RPBE//rev-vdW-DF2 predicts that SiCl/ScSi(010) (Sc/Si-terminated, axis convention c < a < b) (remark: the same calculation in rev-vdW-DF2 missed its lab check; a bond is so stretched that an adsorbate may be little more than its pieces) has a formation energy (against SiH4(g), HCl(g) and H2(g)) of -1.46 eV.
rev-vdW-DF2 gives SiHI2 on the Ru/Si-terminated CsCl-type RuSi(110) surface (remark: this method missed its lab check) a formation energy (against HI(g), SiH4(g) and H2(g)) of -3.50 eV.
RPBE//rev-vdW-DF2 gives Al(N(CH3)2)(acac) adsorbed on Al/Sc-terminated Al3Sc(111) (acac: acetylacetonate) (remark: the same calculation in rev-vdW-DF2 missed its lab check) a formation energy (against Al(s), CH4(g), H2O(g), NH3(g) and H2(g)) of 6.63 eV.
hybrid DFT (HSE06) gives an interstitial O2 molecule in a-GaZnO with Ga:Zn = 1:2 (adjacent to a void, where the charge 0 state is a triplet O2 molecule with no metal bound to either O, Fermi energy at the conduction band edge, relative to gaseous O2) (remark: a learned potential made the glass; not checked against measurements, and a related check on crystals missed; without dispersion; one site in one model; includes a lasting rearrangement of the glass) a formation energy (charge -1) of -0.39 eV and a formation energy (charge -2) of -0.86 eV.
DD-PBE0 gives F on O's site in amorphous In-Ga-Zn oxide (In:Ga:Zn = 3:1:1) (at an O site originally bonded to In at 2.10 Å, In at 2.18 Å, In at 2.23 Å, In at 2.40 Å, Fermi level at the conduction band minimum, against ½F2 and ½O2) (remark: a learned potential made the glass; not checked against measurements; one site in one model) a formation energy (charge +1) of -0.57 eV and a formation energy (charge -1) of 1.27 eV.
rev-vdW-DF2 gives Zn(hfac) adsorbed on Cu(111) (hfac: hexafluoroacetylacetonate) (remark: this method missed its lab check) a formation energy (against Zn(s), H2O(g), CH4(g), HF(g) and H2(g)) of 8.57 eV.
DFT (r2SCAN) predicts that N on O's site in amorphous In2O3 (at an O site originally bonded to In at 2.02 Å, In at 2.10 Å, In at 2.16 Å, Fermi level at the conduction band minimum, against ½N2 and ½O2) (remark: a learned potential made the glass; not checked against measurements, and a related check on crystals missed; one site in one model) has a formation energy (charge +1) of 4.98 eV.
r2SCAN+rVV10//rev-vdW-DF2 predicts that SiCl2I surface species on a NbSi2(10-12) slab with silicon termination (remark: the same calculation in rev-vdW-DF2 missed its lab check) has a formation energy (against HCl(g), SiH4(g), HI(g) and H2(g)) of -3.51 eV.
HSE06 (relaxed in HSE06) gives N on O's site in amorphous InGaZnO4 (cooled at 270 K/ps) (at an O site originally bonded to Zn at 1.93 Å, In at 2.06 Å, In at 2.13 Å, Fermi level at the conduction band minimum, against ½N2 and ½O2) (remark: a learned potential made the glass; not checked against measurements, and a related check on crystals missed; one site in one model) a formation energy (charge 0) of 4.64 eV and a formation energy (charge -1) of 4.69 eV.
optB88-vdW//rev-vdW-DF2 gives Mo((CH3)3CN) adsorbed on Mo(110) precovered with 10.7 O per nm² (1.12 nm² surface supercell) (remark: the same calculation in rev-vdW-DF2 missed its lab check on clean surfaces; the layer rearranges into a higher form than its reference, and a lower one may exist; the layer has a lower arrangement that the search missed) a formation energy (against Mo(s), CH4(g), NH3(g) and H2(g)) of 2.86 eV.
rev-vdW-DF2 predicts that Ru(CH3)Cp adsorbed on Ru(0001) (remark: this method missed its lab check) has a formation energy (against Ru(s), CH4(g) and H2(g)) of 5.40 eV.
RPBE//rev-vdW-DF2 predicts that SiClCH3 adsorbed on Si-terminated hexagonal MoSi2(10-11) (remark: the same calculation in rev-vdW-DF2 missed its lab check) has a formation energy (against CH4(g), SiH4(g), HCl(g) and H2(g)) of -0.70 eV.
RPBE//rev-vdW-DF2 predicts that adsorbed Ti(CH2)(CH3) on N/Ti-terminated TiN(100) (remark: the same calculation in rev-vdW-DF2 missed its lab check) has a formation energy (against Ti(s), CH4(g) and H2(g)) of 2.78 eV.
hybrid DFT (HSE06) gives interstitial H in non-crystalline In-Zn oxide of metal ratio In:Zn = 2:1 (average for 10 sites where 2 In and 1 Zn surround the hydroxyl oxygen, Fermi energy at the conduction band edge, chemical potential set by ½H2) (remark: a learned potential made the glass; not checked against measurements) a formation energy (charge +1) of -1.20 eV.
hybrid DFT (HSE06) gives interstitial F in a non-crystalline In-Ga-Zn mixed oxide (In:Ga:Zn = 1:1:2 by moles of metal) (fluoride when the charge is -1, F bridging Zn, Zn and In at 2.05, 2.36 and 2.53 Å respectively, Fermi level at the CB minimum, μ_F taken from ½F2) (remark: a learned potential made the glass; not checked against measurements; one site in one model) a formation energy (charge -1) of -3.04 eV.
HISS predicts that the Cl-for-O substitution in amorphous Ga-Zn oxide with 1 Ga to every 5 Zn (for E_F at the conduction band minimum and ½Cl2 and ½O2 reservoirs, at the oxygen site formerly bound to gallium at 1.80 and 1.82 Å and zinc at 1.96 Å) (remark: a learned potential made the glass; not checked against measurements; one site in one model) has a formation energy (charge +1) of 3.73 eV.
RPBE//rev-vdW-DF2 gives Rh(CH3CH(CH2)CH3)F adsorbed on Al/Rh-terminated RhAl(110) (remark: the same calculation in rev-vdW-DF2 missed its lab check) a formation energy (against Rh(s), CH4(g), HF(g) and H2(g)) of 3.80 eV.
HISS predicts that interstitial Cl in non-crystalline Ga-Zn oxide of metal ratio Ga:Zn = 1:1 (at a site where it rests at charge -1 as a chloride ion, with Cl bonded to Zn at 2.34 Å, Ga at 2.58 Å, Zn at 2.79 Å, Fermi level at the conduction band minimum, against ½Cl2) (remark: a learned potential made the glass; not checked against measurements; one site in one model) has a formation energy (charge -1) of -1.58 eV.
hybrid DFT (HSE06) predicts that a substitutional chlorine impurity (Cl_O) in amorphous In-Ga-Zn-O of composition In:Ga:Zn = 10:1:1 (for E_F at the conduction band minimum and ½Cl2 and ½O2 reservoirs, at the oxygen site formerly bound to gallium at 1.86 and 1.87 Å and zinc at 1.97 Å) (remark: a learned potential made the glass; not checked against measurements; one site in one model; includes a lasting rearrangement of the glass) has a formation energy (charge +1) of 0.93 eV.
hybrid DFT (HSE06) gives O vacancy in the vicinity of the a-In3GaZn2O8/a-Al2O3 interface (2.6 Å deep in a-In3GaZn2O8 from interface 1, bonded to 3 In and 1 Zn, for E_F at the valence band edge of a-In3GaZn2O8 and O2 molecules as the reservoir) (remark: one site in one model; not converged with the cell's size; not checked against measurements) a formation energy (charge +1) of 1.25 eV.
rev-vdW-DF2 predicts that Mo(HF)(NH)F5 adsorbed on Mo/N-terminated β-Mo2N(001) (remark: this method missed its lab check; a bond is so stretched that an adsorbate may be little more than its pieces; some starts fell apart, so it may be short-lived) has a formation energy (against Mo(s), HF(g), NH3(g) and H2(g)) of -5.16 eV.
optB88-vdW//rev-vdW-DF2 gives adsorbed CHC on Hf/N-terminated HfN(100) (remark: the same calculation in rev-vdW-DF2 missed its lab check; the program warned about an electronic state) a formation energy (against CH4(g) and H2(g)) of 2.90 eV.
hybrid DFT (HSE06) predicts that an O vacancy near the amorphous Al2O3/β-Ga2O3(-201) interface (0.7 Å into the amorphous Al2O3 from interface 2, at a site bonded to 2 Al + 2 Ga, Fermi level at the VBM of β-Ga2O3, against O2 molecules) (remark: one site in one model; a lower structure may be missing; not checked against measurements) has a formation energy (charge +2) of -2.08 eV.
HSE06 (relaxed in HSE06) gives a substitutional nitrogen impurity (N_O) in amorphous In-Ga-Zn-O of composition In:Ga:Zn = 2:1:1 (Fermi level at the conduction band edge, reference states ½N2 and ½O2, oxygen site with original nearest neighbors Zn (1.94 Å) and In (2.12, 2.14, 2.19 Å)) (remark: a learned potential made the glass; not checked against measurements, and a related check on crystals missed; one site in one model) a formation energy (charge 0) of 5.09 eV and a formation energy (charge -1) of 3.87 eV.